Relaxed structures from a DFT study of Cd on Ga's site next to Sn on Ga's site in GaN (P63mc)

They can include metastable forms and reference structures, such as a clean host or a free molecule. Learned potentials proposed many of the starting structures, and made any amorphous part.

A periodic cell (CdGa148N150Sn, charge +1, net moment 1 μB), relaxed in HSE06:
300
Lattice="15.9242 0 0 -7.9621 13.7908 0 0 0 15.534" pbc="T T T"
Ga 6.392 1.844 0.004
Ga 9.538 1.842 0.001
Ga 3.257 1.851 0.03
Ga 1.609 4.647 0
Ga 4.788 4.606 0.002
Ga 7.964 4.601 -0.001
Ga -3.196 7.367 0.001
Ga 3.195 7.37 0
Ga 6.373 7.352 0
Ga 9.552 7.351 -0.001
Ga -4.77 10.091 0.004
Ga 4.769 10.096 0
Ga 7.959 10.099 0.002
Ga -6.344 12.803 0.03
Ga 6.335 12.831 0
Ga -3.176 12.866 0.001
N 3.198 1.842 1.971
N 6.374 1.841 1.956
N 9.548 1.842 1.953
N 12.728 1.839 1.955
N -1.598 4.606 1.956
N 1.598 4.605 1.958
N 4.778 4.598 1.954
N 7.962 4.599 1.951
N 11.146 4.597 1.951
N -3.191 7.358 1.953
N 0 7.356 1.95
N 3.19 7.358 1.953
N 6.371 7.354 1.952
N 9.553 7.354 1.951
N -4.778 10.107 1.956
N -1.594 10.113 1.95
N 1.593 10.113 1.95
N 4.777 10.107 1.953
N 7.961 10.112 1.954
N -6.366 12.857 1.971
N -3.186 12.872 1.955
N -0.001 12.872 1.95
N 3.183 12.871 1.95
N 6.365 12.861 1.958
N -0.004 1.841 2.241
Ga 1.653 0.884 2.628
Ga 4.796 0.916 2.601
Ga 7.963 0.918 2.591
Ga 11.131 0.916 2.589
Ga 14.264 0.882 2.627
Ga 3.189 3.686 2.601
Ga 6.373 3.68 2.59
Ga 9.553 3.68 2.588
Ga 12.734 3.68 2.59
Ga -0.002 3.754 2.627
Ga 4.78 6.439 2.589
Ga 7.962 6.435 2.588
Ga 11.144 6.436 2.588
Ga -1.598 6.451 2.59
Ga 1.597 6.452 2.59
Ga -3.183 9.193 2.591
Ga 0 9.196 2.586
Ga 3.183 9.195 2.59
Ga 6.368 9.19 2.589
Ga 9.553 9.189 2.59
Ga -4.765 11.937 2.601
Ga -1.589 11.949 2.587
Ga 4.765 11.939 2.59
Ga 7.956 11.943 2.601
Ga 1.59 11.95 2.586
N 4.78 0.919 4.55
N 7.962 0.918 4.542
N 11.143 0.918 4.541
N 6.371 3.678 4.541
N 9.553 3.678 4.54
N 12.738 3.678 4.543
N -1.594 6.439 4.541
N 1.593 6.44 4.542
N 4.777 6.437 4.54
N 7.962 6.436 4.54
N 11.146 6.436 4.54
N -3.184 9.194 4.542
N 0 9.195 4.538
N 3.183 9.195 4.541
N 6.368 9.193 4.54
N 9.554 9.192 4.541
N -4.776 11.949 4.55
N 4.774 11.949 4.542
N -1.592 11.951 4.539
N 1.591 11.951 4.538
N 1.601 0.914 4.573
N 14.321 0.914 4.571
N -0.001 3.689 4.572
N 3.185 3.679 4.551
N 7.961 11.951 4.551
Ga -0.002 1.839 5.186
Ga 3.197 1.844 5.193
Ga 6.376 1.841 5.178
Ga 9.551 1.84 5.176
Ga 12.723 1.845 5.187
Ga -1.606 4.608 5.187
Ga 1.602 4.61 5.188
Ga 4.784 4.602 5.177
Ga 7.963 4.598 5.176
Ga 11.142 4.6 5.175
Ga -3.188 7.357 5.176
Ga -0.001 7.359 5.176
Ga 3.187 7.359 5.177
Ga 6.37 7.354 5.176
Ga 9.553 7.353 5.176
Ga -4.777 10.106 5.178
Ga -1.591 10.113 5.176
Ga 1.591 10.114 5.176
Ga 4.775 10.109 5.177
Ga 7.961 10.105 5.177
Ga -6.368 12.857 5.193
Ga -3.179 12.868 5.179
Ga 0.001 12.87 5.176
Ga 3.18 12.869 5.176
Ga 6.363 12.856 5.188
N -0.001 1.839 7.141
N 3.186 1.839 7.146
N 6.373 1.841 7.128
N 9.553 1.84 7.127
N 12.735 1.84 7.134
N -1.596 4.6 7.134
N 1.593 4.602 7.135
N 4.781 4.6 7.127
N 7.963 4.598 7.128
N 11.145 4.598 7.127
N -3.187 7.355 7.127
N -0.001 7.357 7.128
N 3.185 7.356 7.128
N 6.37 7.354 7.127
N 9.554 7.354 7.128
N -4.778 10.109 7.128
N -1.592 10.113 7.128
N 1.591 10.113 7.128
N 4.776 10.112 7.128
N 7.961 10.108 7.127
N -6.37 12.87 7.146
N -3.181 12.869 7.129
N 0 12.871 7.128
N 3.182 12.87 7.128
N 6.365 12.868 7.135
Ga 1.591 0.92 7.771
Ga 4.789 0.915 7.757
Ga 7.964 0.918 7.762
Ga 11.14 0.916 7.763
Ga 14.323 0.917 7.761
Ga -0.002 3.686 7.761
Ga 3.19 3.688 7.757
Ga 6.373 3.68 7.763
Ga 9.553 3.678 7.763
Ga 12.733 3.681 7.764
Ga -1.594 6.443 7.763
Ga 1.592 6.445 7.765
Ga 4.778 6.439 7.762
Ga 7.962 6.435 7.763
Ga 11.145 6.436 7.763
Ga -3.183 9.192 7.762
Ga 0 9.195 7.764
Ga 3.183 9.195 7.763
Ga 6.367 9.191 7.762
Ga 9.554 9.189 7.763
Ga -4.768 11.944 7.757
Ga -1.588 11.949 7.765
Ga 4.769 11.947 7.764
Ga 7.955 11.941 7.757
Ga 1.591 11.95 7.764
N 4.79 0.915 9.71
N 7.964 0.917 9.714
N 11.141 0.916 9.713
N 14.322 0.916 9.717
N -0.003 3.687 9.717
N 3.19 3.69 9.709
N 6.371 3.679 9.716
N 9.554 3.678 9.715
N 12.735 3.68 9.713
N -1.593 6.442 9.713
N 1.592 6.441 9.716
N 4.778 6.439 9.714
N 7.962 6.436 9.716
N 11.146 6.435 9.715
N -3.182 9.192 9.714
N 0 9.195 9.717
N 3.183 9.195 9.715
N 6.367 9.191 9.714
N 9.554 9.191 9.716
N -4.767 11.943 9.71
N 4.772 11.949 9.716
N 7.953 11.941 9.709
N -1.591 11.951 9.718
N 1.591 11.951 9.717
N 1.591 0.92 9.752
Ga 6.382 1.842 10.347
Ga 9.553 1.84 10.35
Ga 12.723 1.843 10.343
Ga -0.028 1.854 10.321
Ga 3.215 1.856 10.3
Ga -1.605 4.609 10.343
Ga 1.597 4.607 10.343
Ga 4.787 4.606 10.349
Ga -3.187 7.355 10.35
Ga -4.774 10.101 10.347
Ga 7.958 10.1 10.349
Ga -6.37 12.836 10.3
Ga -3.179 12.868 10.35
Ga 6.363 12.862 10.343
Ga 7.965 4.599 10.352
Ga 11.142 4.599 10.353
Ga -0.001 7.359 10.353
Ga 3.186 7.359 10.351
Ga 6.371 7.354 10.35
Ga 9.554 7.352 10.352
Ga -1.591 10.111 10.352
Ga 1.592 10.113 10.352
Ga 4.775 10.109 10.351
Ga 0.002 12.871 10.352
Ga 3.181 12.87 10.353
N 6.39 1.846 12.299
N 9.55 1.843 12.3
N 12.709 1.849 12.291
N -0.076 1.882 12.307
N 3.272 1.888 12.268
N -1.617 4.618 12.291
N 1.605 4.604 12.294
N 4.793 4.611 12.303
N 7.965 4.599 12.304
N 11.142 4.599 12.306
N -3.191 7.356 12.3
N -0.001 7.356 12.306
N 3.189 7.358 12.302
N 6.373 7.353 12.303
N 9.554 7.351 12.304
N -4.774 10.091 12.299
N -1.594 10.113 12.305
N 1.592 10.113 12.305
N 4.777 10.107 12.302
N 7.958 10.092 12.303
N -6.369 12.771 12.267
N -3.188 12.873 12.308
N 0 12.872 12.305
N 3.183 12.871 12.306
N 6.369 12.856 12.294
Sn 1.613 0.907 12.924
Ga 7.973 0.919 12.942
Ga 11.127 0.919 12.944
Ga 14.249 0.894 12.938
Ga 3.209 3.73 12.949
Ga 6.381 3.683 12.944
Ga 9.553 3.679 12.942
Ga 12.729 3.683 12.943
Ga -0.02 3.761 12.938
Ga 4.783 6.447 12.943
Ga 7.963 6.435 12.941
Ga 11.145 6.435 12.942
Ga -1.602 6.452 12.944
Ga 1.597 6.453 12.944
Ga -3.179 9.184 12.942
Ga 0.001 9.196 12.943
Ga 3.183 9.195 12.941
Ga 6.362 9.182 12.943
Ga 9.555 9.181 12.944
Ga -1.584 11.947 12.944
Ga 1.591 11.949 12.943
Ga 4.765 11.939 12.944
Ga 7.929 11.905 12.949
Ga 4.839 0.914 12.951
Ga -4.742 11.9 12.951
N 1.764 0.82 14.939
N 14.148 0.81 14.853
N 4.817 0.917 14.897
N 7.961 0.917 14.893
N 11.102 0.915 14.894
N 3.188 3.679 14.899
N 6.373 3.68 14.897
N 9.551 3.679 14.896
N 12.738 3.678 14.899
N 0.002 3.891 14.853
N 4.781 6.439 14.896
N 7.962 6.436 14.894
N 11.143 6.437 14.896
N -1.611 6.476 14.894
N 1.611 6.475 14.894
N -3.183 9.195 14.893
N -0.001 9.2 14.894
N 3.182 9.195 14.892
N 6.368 9.189 14.896
N 9.554 9.19 14.897
N -4.756 11.918 14.897
N 1.586 11.949 14.894
N 4.752 11.915 14.894
N 7.962 11.947 14.899
N -1.59 11.95 14.895
Ga 12.686 1.832 15.531
Cd -0.047 1.865 15.52
Ga -1.613 4.646 15.531
Ga 11.142 4.599 15.531
Ga -0.001 7.364 15.528
Ga -1.592 10.113 15.531
Ga 1.592 10.113 15.53
Ga 0.001 12.87 15.531
Ga 3.176 12.867 15.528

A periodic cell (CdGa148N150Sn), relaxed in HSE06:
300
Lattice="15.9242 0 0 -7.9621 13.7908 0 0 0 15.534" pbc="T T T"
Ga 3.242 1.846 0.033
Ga 6.389 1.843 0.007
Ga 9.542 1.841 0.003
Ga 1.593 4.632 -0.001
Ga 4.781 4.602 0.003
Ga 7.964 4.6 0.001
Ga -3.194 7.364 0.003
Ga 3.192 7.367 0.002
Ga 6.372 7.353 0.002
Ga 9.552 7.351 0
Ga -4.771 10.093 0.007
Ga -1.592 10.112 -0.001
Ga 4.77 10.101 0.002
Ga 7.959 10.107 0.003
Ga -6.348 12.817 0.033
Ga -3.18 12.868 0.003
Ga 0.001 12.871 -0.001
Ga 6.339 12.853 -0.001
Cd -0.046 1.865 0.051
N 3.194 1.839 1.974
N 6.373 1.84 1.958
N 9.551 1.84 1.955
N 12.736 1.835 1.955
N -1.591 4.601 1.955
N 1.593 4.601 1.958
N 4.777 4.597 1.955
N 7.962 4.598 1.953
N 11.147 4.596 1.952
N -3.188 7.357 1.955
N 0 7.356 1.95
N 3.188 7.357 1.955
N 6.371 7.354 1.953
N 9.553 7.354 1.953
N -4.777 10.109 1.958
N -1.593 10.113 1.952
N 1.592 10.113 1.951
N 4.776 10.109 1.955
N 7.961 10.113 1.955
N -6.365 12.863 1.974
N -3.185 12.871 1.956
N -0.001 12.872 1.952
N 3.183 12.87 1.95
N 6.366 12.868 1.958
N 0.001 1.838 2.208
Ga 1.6 0.914 2.634
Ga 4.784 0.918 2.6
Ga 7.964 0.918 2.591
Ga 11.146 0.919 2.587
Ga 14.321 0.913 2.632
Ga 0 3.689 2.632
Ga 3.18 3.681 2.597
Ga 6.371 3.679 2.59
Ga 9.556 3.678 2.587
Ga 12.744 3.674 2.585
Ga -1.593 6.436 2.587
Ga 1.593 6.438 2.588
Ga 4.777 6.437 2.589
Ga 7.962 6.435 2.589
Ga 11.147 6.434 2.587
Ga -3.183 9.192 2.591
Ga 0 9.193 2.585
Ga 3.183 9.194 2.59
Ga 6.368 9.193 2.589
Ga 9.553 9.192 2.59
Ga -4.773 11.946 2.6
Ga 4.775 11.95 2.588
Ga -1.591 11.95 2.588
Ga 1.593 11.951 2.585
Ga 7.956 11.954 2.597
N 7.962 0.918 4.543
N 11.141 0.918 4.542
N 6.371 3.678 4.542
N 9.553 3.678 4.54
N 12.738 3.678 4.543
N -1.595 6.441 4.542
N 1.594 6.441 4.542
N 4.778 6.437 4.541
N 7.962 6.435 4.541
N 11.145 6.436 4.54
N -3.184 9.194 4.543
N 0 9.195 4.539
N 3.183 9.194 4.542
N 6.368 9.192 4.541
N 9.554 9.192 4.542
N 4.773 11.947 4.542
N -1.591 11.951 4.54
N 1.591 11.951 4.539
N 1.614 0.907 4.59
N 4.783 0.919 4.552
N 14.31 0.907 4.588
N 0 3.702 4.588
N 3.185 3.678 4.552
N -4.774 11.947 4.552
N 7.961 11.951 4.552
Ga -0.001 1.839 5.161
Ga 3.193 1.839 5.194
Ga 6.375 1.84 5.177
Ga 9.553 1.839 5.174
Ga 12.728 1.84 5.186
Ga -1.6 4.605 5.186
Ga 1.596 4.607 5.188
Ga 4.78 4.599 5.175
Ga 7.963 4.598 5.176
Ga 11.146 4.597 5.172
Ga -3.186 7.356 5.174
Ga -0.001 7.357 5.174
Ga 3.185 7.357 5.175
Ga 6.37 7.354 5.176
Ga 9.554 7.353 5.176
Ga -4.777 10.107 5.177
Ga -1.591 10.113 5.176
Ga 1.591 10.113 5.175
Ga 4.775 10.111 5.175
Ga 7.961 10.109 5.175
Ga -6.367 12.864 5.194
Ga -3.181 12.869 5.178
Ga 0.001 12.87 5.176
Ga 3.182 12.87 5.174
Ga 6.362 12.863 5.188
N -0.001 1.839 7.135
N 3.19 1.841 7.15
N 6.374 1.841 7.129
N 9.552 1.84 7.127
N 12.729 1.842 7.137
N -1.6 4.603 7.137
N 1.597 4.605 7.139
N 4.783 4.601 7.127
N 7.962 4.598 7.129
N 11.142 4.599 7.125
N -3.188 7.356 7.127
N -0.001 7.358 7.127
N 3.186 7.357 7.128
N 6.37 7.354 7.128
N 9.553 7.354 7.129
N -4.778 10.108 7.129
N -1.592 10.113 7.129
N 1.591 10.113 7.129
N 4.776 10.111 7.128
N 7.961 10.106 7.127
N -6.369 12.865 7.15
N -3.181 12.869 7.13
N 0 12.871 7.129
N 3.181 12.87 7.127
N 6.365 12.863 7.139
Ga 1.589 0.921 7.761
Ga 4.788 0.916 7.758
Ga 7.964 0.919 7.763
Ga 11.14 0.917 7.762
Ga 14.325 0.918 7.751
Ga -0.003 3.684 7.751
Ga 3.19 3.688 7.757
Ga 6.372 3.68 7.763
Ga 9.554 3.678 7.763
Ga 12.732 3.681 7.761
Ga -1.594 6.442 7.762
Ga 1.592 6.444 7.764
Ga 4.778 6.439 7.762
Ga 7.962 6.435 7.764
Ga 11.146 6.435 7.763
Ga -3.183 9.192 7.763
Ga 0 9.194 7.764
Ga 3.183 9.194 7.763
Ga 6.367 9.191 7.762
Ga 9.554 9.19 7.763
Ga -4.769 11.944 7.758
Ga -1.589 11.95 7.766
Ga 4.77 11.948 7.764
Ga 7.955 11.941 7.757
Ga 1.591 11.951 7.764
N 1.591 0.92 9.744
N 4.791 0.914 9.711
N 7.963 0.917 9.715
N 11.137 0.915 9.711
N 14.319 0.915 9.708
N -0.003 3.69 9.708
N 3.192 3.691 9.707
N 6.371 3.679 9.717
N 9.553 3.678 9.716
N 12.731 3.682 9.709
N -1.594 6.446 9.711
N 1.592 6.444 9.715
N 4.777 6.439 9.715
N 7.961 6.436 9.717
N 11.145 6.436 9.716
N -3.183 9.193 9.715
N -0.001 9.195 9.718
N 3.183 9.195 9.716
N 6.366 9.191 9.715
N 9.554 9.191 9.717
N -4.766 11.942 9.711
N 4.769 11.948 9.715
N 7.954 11.938 9.707
N -1.592 11.951 9.72
N 1.59 11.951 9.718
Ga 6.38 1.841 10.349
Ga 12.722 1.844 10.337
Ga -0.029 1.855 10.311
Ga 3.212 1.856 10.298
Ga -1.606 4.608 10.337
Ga 1.596 4.606 10.338
Ga -4.775 10.102 10.349
Ga -6.371 12.838 10.298
Ga 6.363 12.863 10.338
Ga 9.553 1.84 10.351
Ga 4.785 4.606 10.351
Ga 7.964 4.598 10.353
Ga 11.143 4.599 10.354
Ga -3.187 7.355 10.351
Ga -0.002 7.358 10.354
Ga 3.185 7.358 10.353
Ga 6.369 7.355 10.352
Ga 9.554 7.352 10.353
Ga -1.592 10.112 10.354
Ga 1.592 10.113 10.354
Ga 4.774 10.111 10.353
Ga 7.958 10.102 10.351
Ga -3.181 12.869 10.353
Ga 0.001 12.871 10.354
Ga 3.181 12.871 10.354
N 6.388 1.846 12.301
N 9.549 1.843 12.302
N -0.08 1.884 12.284
N 3.269 1.888 12.261
N 12.704 1.852 12.279
N -1.622 4.62 12.278
N 1.607 4.606 12.283
N 4.793 4.611 12.304
N 7.964 4.599 12.305
N 11.14 4.601 12.305
N -3.192 7.357 12.302
N -0.002 7.356 12.307
N 3.188 7.358 12.304
N 6.372 7.353 12.305
N 9.553 7.352 12.306
N -4.775 10.093 12.302
N -1.594 10.113 12.307
N 1.591 10.113 12.306
N 4.776 10.108 12.304
N 7.957 10.092 12.304
N -6.371 12.773 12.261
N -3.189 12.873 12.31
N -0.001 12.872 12.307
N 3.183 12.872 12.307
N 6.369 12.853 12.283
Sn 1.602 0.913 12.922
Ga 7.972 0.919 12.945
Ga 11.132 0.922 12.946
Ga 14.249 0.897 12.933
Ga 3.204 3.728 12.948
Ga 6.379 3.683 12.946
Ga 9.554 3.679 12.944
Ga 12.732 3.681 12.941
Ga -0.023 3.76 12.933
Ga -1.602 6.447 12.946
Ga 1.595 6.446 12.946
Ga 4.781 6.447 12.945
Ga 7.963 6.435 12.943
Ga 11.145 6.435 12.944
Ga -3.18 9.184 12.945
Ga 0.001 9.194 12.945
Ga 3.183 9.195 12.944
Ga 6.362 9.184 12.945
Ga 9.554 9.183 12.946
Ga -1.586 11.948 12.946
Ga 4.769 11.944 12.946
Ga 7.928 11.91 12.948
Ga 1.592 11.951 12.945
Ga 4.831 0.917 12.955
Ga -4.749 11.906 12.955
N 14.146 0.81 14.82
N 0.001 3.893 14.82
N 1.773 0.815 14.916
N 4.817 0.919 14.899
N 7.961 0.918 14.896
N 11.104 0.917 14.895
N 3.187 3.678 14.897
N 6.372 3.68 14.899
N 9.551 3.68 14.897
N 12.738 3.678 14.894
N 4.781 6.438 14.898
N 7.961 6.436 14.896
N 11.143 6.437 14.897
N -1.612 6.474 14.895
N 1.612 6.472 14.895
N -3.184 9.194 14.896
N -0.001 9.199 14.896
N 3.183 9.195 14.895
N 6.369 9.189 14.897
N 9.553 9.19 14.899
N -4.757 11.917 14.899
N 1.587 11.949 14.896
N 4.755 11.916 14.895
N 7.962 11.949 14.897
N -1.591 11.95 14.897
Ga 12.706 1.826 15.529
Ga -1.599 4.631 15.529
Ga 11.148 4.596 15.532
Ga -0.001 7.358 15.528
Ga 1.592 10.113 15.532
Ga 3.181 12.87 15.528

A periodic cell (CdGa148N150Sn, charge +1, net moment 1 μB), relaxed in DD-r2SCAN (18.4% exact exchange):
300
Lattice="15.8551 0 0 -7.9275 13.7309 0 0 0 15.4707" pbc="T T T"
Ga 3.243 1.843 0.033
Ga 6.365 1.836 0.006
Ga 9.496 1.834 0.002
Ga 1.603 4.627 0.001
Ga 4.767 4.586 0.004
Ga 7.929 4.581 0
Ga -3.183 7.336 0.002
Ga 3.181 7.339 0.002
Ga 6.346 7.321 0.001
Ga 9.51 7.319 0
Ga -4.75 10.047 0.006
Ga -1.585 10.069 -0.001
Ga 4.748 10.052 0.002
Ga 7.925 10.056 0.004
Ga -6.317 12.746 0.033
Ga -3.163 12.81 0.003
Ga 0 12.815 -0.001
Ga 6.307 12.775 0.001
N 6.346 1.834 1.949
N 9.507 1.834 1.946
N 12.673 1.831 1.948
N -1.592 4.586 1.948
N 4.757 4.578 1.947
N 7.927 4.579 1.944
N 11.098 4.577 1.944
N -3.177 7.326 1.946
N -0.001 7.324 1.943
N 3.176 7.327 1.946
N 6.343 7.322 1.945
N 9.511 7.322 1.944
N -4.757 10.064 1.949
N -1.587 10.069 1.944
N 1.585 10.069 1.943
N 4.756 10.063 1.946
N 7.927 10.068 1.947
N -3.173 12.816 1.949
N -0.001 12.817 1.944
N 3.169 12.815 1.943
N 3.185 1.835 1.966
N 1.592 4.585 1.951
N -6.339 12.801 1.966
N 6.338 12.805 1.951
N -0.002 1.832 2.242
Ga 1.651 0.877 2.623
Ga 4.777 0.912 2.593
Ga 7.929 0.914 2.582
Ga 11.082 0.913 2.58
Ga 14.198 0.875 2.62
Ga -0.001 3.743 2.62
Ga 3.176 3.671 2.593
Ga 6.345 3.665 2.581
Ga 9.511 3.664 2.579
Ga 12.679 3.664 2.581
Ga -1.592 6.423 2.58
Ga 1.59 6.425 2.581
Ga 4.759 6.411 2.58
Ga 7.927 6.408 2.58
Ga 11.095 6.408 2.579
Ga 6.34 9.15 2.58
Ga 9.512 9.149 2.581
Ga -3.169 9.153 2.582
Ga 0 9.157 2.576
Ga 3.169 9.155 2.581
Ga -4.744 11.884 2.593
Ga -1.582 11.898 2.578
Ga 1.583 11.898 2.576
Ga 4.744 11.887 2.581
Ga 7.922 11.891 2.593
N 4.759 0.915 4.533
N 7.927 0.914 4.524
N 11.095 0.914 4.524
N 3.171 3.662 4.535
N 6.343 3.662 4.524
N 9.512 3.662 4.522
N 12.683 3.662 4.526
N -1.587 6.411 4.524
N 1.586 6.411 4.524
N 4.756 6.409 4.523
N 7.927 6.408 4.523
N 11.097 6.408 4.522
N -3.17 9.154 4.524
N -0.001 9.155 4.521
N 3.169 9.155 4.524
N 6.341 9.153 4.523
N 9.513 9.153 4.524
N -4.755 11.898 4.533
N -1.585 11.899 4.522
N 1.584 11.9 4.521
N 4.753 11.898 4.524
N 7.927 11.899 4.535
N 1.595 0.91 4.557
N 14.259 0.91 4.554
N -0.001 3.673 4.554
Ga -0.001 1.831 5.169
Ga 3.183 1.836 5.175
Ga 6.348 1.833 5.159
Ga 9.51 1.832 5.157
Ga 12.668 1.837 5.168
Ga -1.599 4.588 5.168
Ga 1.595 4.59 5.17
Ga 4.763 4.582 5.158
Ga 7.928 4.579 5.157
Ga 11.093 4.58 5.156
Ga -3.174 7.325 5.157
Ga -0.001 7.327 5.157
Ga 3.173 7.327 5.157
Ga 6.343 7.322 5.156
Ga 9.512 7.321 5.157
Ga -4.756 10.062 5.159
Ga -1.584 10.069 5.157
Ga 1.584 10.07 5.156
Ga 4.754 10.066 5.157
Ga 7.926 10.061 5.158
Ga -6.341 12.802 5.175
Ga -3.166 12.812 5.16
Ga 0 12.814 5.157
Ga 3.167 12.814 5.157
Ga 6.335 12.801 5.17
N -0.001 1.831 7.115
N 3.171 1.831 7.119
N 6.345 1.833 7.101
N 9.512 1.832 7.099
N 12.679 1.832 7.107
N -1.59 4.58 7.107
N 1.586 4.582 7.108
N 4.76 4.58 7.1
N 7.928 4.578 7.1
N 11.096 4.578 7.098
N -3.173 7.323 7.099
N -0.001 7.325 7.1
N 3.171 7.324 7.1
N 6.342 7.323 7.099
N 9.512 7.322 7.1
N -4.757 10.065 7.101
N -1.586 10.069 7.1
N 1.584 10.07 7.1
N 4.756 10.068 7.1
N 7.927 10.064 7.1
N -6.342 12.814 7.119
N -3.168 12.813 7.101
N 0 12.815 7.1
N 3.169 12.815 7.1
N 6.338 12.813 7.108
Ga 1.584 0.916 7.743
Ga 4.768 0.911 7.728
Ga 7.93 0.914 7.732
Ga 11.091 0.913 7.733
Ga 14.26 0.913 7.732
Ga -0.003 3.67 7.732
Ga 3.176 3.673 7.728
Ga 6.345 3.664 7.733
Ga 9.512 3.662 7.733
Ga 12.677 3.665 7.734
Ga -1.587 6.415 7.733
Ga 1.585 6.417 7.735
Ga 4.757 6.411 7.733
Ga 7.927 6.408 7.733
Ga 11.097 6.408 7.733
Ga 9.512 9.15 7.733
Ga -3.169 9.152 7.732
Ga 0 9.156 7.734
Ga 3.169 9.155 7.733
Ga 6.339 9.151 7.733
Ga -4.747 11.892 7.728
Ga -1.581 11.897 7.735
Ga 1.584 11.899 7.734
Ga 4.748 11.896 7.735
Ga 7.92 11.89 7.728
N 1.583 0.916 9.716
N 4.769 0.911 9.673
N 7.93 0.913 9.675
N 11.092 0.912 9.674
N 14.259 0.912 9.68
N -0.003 3.672 9.68
N 3.176 3.674 9.671
N 6.343 3.663 9.678
N 9.512 3.662 9.677
N 12.679 3.664 9.675
N -1.586 6.415 9.674
N 1.585 6.414 9.677
N 4.757 6.411 9.676
N 7.927 6.408 9.677
N 11.097 6.408 9.677
N -3.169 9.153 9.675
N 0 9.155 9.678
N 3.169 9.155 9.676
N 6.339 9.152 9.676
N 9.512 9.152 9.678
N -4.746 11.891 9.673
N -1.585 11.899 9.68
N 1.584 11.899 9.678
N 4.751 11.897 9.677
N 7.918 11.889 9.671
Ga -0.029 1.847 10.282
Ga 3.202 1.849 10.261
Ga 6.354 1.834 10.307
Ga 9.511 1.832 10.309
Ga 12.666 1.835 10.302
Ga -1.599 4.589 10.302
Ga 1.59 4.588 10.303
Ga 4.766 4.587 10.309
Ga 7.93 4.579 10.311
Ga 11.094 4.579 10.312
Ga -3.174 7.324 10.309
Ga -0.001 7.327 10.312
Ga 3.172 7.327 10.31
Ga 6.343 7.322 10.31
Ga 9.512 7.32 10.311
Ga -4.754 10.057 10.307
Ga -1.585 10.068 10.311
Ga 1.585 10.07 10.311
Ga 4.754 10.066 10.31
Ga 7.923 10.056 10.309
Ga -6.342 12.78 10.261
Ga -3.166 12.812 10.31
Ga 0.002 12.815 10.311
Ga 3.167 12.814 10.312
Ga 6.335 12.806 10.303
N 12.652 1.842 12.241
N 3.259 1.881 12.219
N -1.611 4.599 12.241
N 1.598 4.585 12.245
N -6.342 12.714 12.219
N 6.341 12.8 12.245
N 6.362 1.839 12.251
N 9.508 1.836 12.251
N -0.079 1.876 12.26
N 4.773 4.591 12.254
N 7.93 4.58 12.255
N 11.093 4.58 12.256
N -3.178 7.325 12.251
N -0.002 7.324 12.257
N 3.175 7.326 12.253
N 6.345 7.321 12.254
N 9.512 7.319 12.255
N -4.753 10.047 12.251
N 7.923 10.047 12.254
N -1.587 10.069 12.256
N 1.585 10.069 12.255
N 4.756 10.064 12.253
N -3.175 12.817 12.26
N -0.001 12.817 12.256
N 3.169 12.816 12.257
Sn 1.606 0.903 12.874
Ga 4.818 0.911 12.901
Ga 7.938 0.915 12.891
Ga 11.078 0.915 12.893
Ga 14.184 0.89 12.887
Ga -0.021 3.748 12.887
Ga 3.195 3.714 12.898
Ga 6.353 3.668 12.893
Ga 9.511 3.663 12.891
Ga 12.673 3.667 12.892
Ga -1.596 6.425 12.893
Ga 1.59 6.425 12.893
Ga 4.762 6.42 12.892
Ga 7.928 6.407 12.89
Ga 11.096 6.408 12.891
Ga -3.165 9.144 12.891
Ga 6.334 9.143 12.892
Ga 9.513 9.141 12.893
Ga 0.001 9.156 12.892
Ga 3.168 9.155 12.89
Ga -4.722 11.848 12.901
Ga -1.578 11.895 12.893
Ga 1.584 11.898 12.892
Ga 4.744 11.888 12.893
Ga 7.894 11.852 12.898
N 14.082 0.805 14.792
N 4.796 0.914 14.838
N 7.926 0.913 14.834
N 11.053 0.911 14.834
N 3.174 3.664 14.84
N 6.345 3.664 14.837
N 9.509 3.664 14.836
N 12.682 3.662 14.839
N 0.002 3.878 14.792
N -1.605 6.449 14.834
N 1.604 6.448 14.834
N 4.76 6.411 14.837
N 7.927 6.408 14.834
N 11.095 6.41 14.836
N 6.341 9.149 14.837
N -3.17 9.156 14.834
N -0.001 9.161 14.834
N 3.168 9.155 14.833
N 9.512 9.15 14.837
N -4.736 11.866 14.838
N -1.584 11.899 14.835
N 1.579 11.897 14.834
N 4.731 11.863 14.834
N 7.927 11.896 14.84
N 1.757 0.816 14.885
Ga 12.629 1.824 15.469
Cd -0.05 1.859 15.456
Ga -1.608 4.627 15.469
Ga 11.093 4.58 15.469
Ga -0.001 7.332 15.466
Ga 1.584 10.07 15.469
Ga 3.162 12.811 15.466
